Simulation summary

## unmodified AlN (10-10) surface, ordered monolayer of the thiol C4H10S (R-SH → RS* + H*, R = butyl, H* on a surface anion), grafting density 4.32 molecules/nm², 2 per simulation cell
r²SCAN+rVV10 on rev-vdW-DF2 geometries results
remark: not checked against measurements
energy of reaction per attached molecule starting from the unfunctionalised substrate and the gas (negative if downhill): -3.38 eV

## unmodified RuAl (110) surface, ordered monolayer of the carboxylic acid C7HF5O2 (R-COOH → RCOO* + ½ H2, R = pentafluorophenyl), grafting density 2.66 molecules/nm², 1 per simulation cell
optB88-vdW on rev-vdW-DF2 geometries results
remark: not checked against measurements; r2SCAN+rVV10's magnetism here may be an artefact
energy of reaction per attached molecule starting from the unfunctionalised substrate and the gas (negative if downhill): -1.83 eV

## unmodified platinum (111), ordered monolayer of the phosphonic acid C12H11O3P (R-PO(OH)2 → RPO3H* + ½ H2, R = biphenyl-4-yl), grafting density 3.75 molecules/nm², 1 per simulation cell
rev-vdW-DF2 results
remark: not checked against measurements
energy of reaction per attached molecule starting from the unfunctionalised substrate and the gas (negative if downhill): -1.48 eV
monolayer formation energy per unit area from the uncoated surface and the gas (negative if favourable): -5.5 eV/nm²
Φ_bare: 5.99 eV

## unmodified NiAl (110) surface, ordered monolayer of the phosphonic acid C11H26NO3P (R-PO(OH)2 → RPO3H* + ½ H2, R = 11-aminoundecyl), grafting density 3.46 molecules/nm², 2 per simulation cell
rev-vdW-DF2 results
remark: not checked against measurements
energy of reaction per attached molecule starting from the unfunctionalised substrate and the gas (negative if downhill): -3.17 eV
monolayer formation energy per unit area from the uncoated surface and the gas (negative if favourable): -11.0 eV/nm²
Φ_bare: 4.92 eV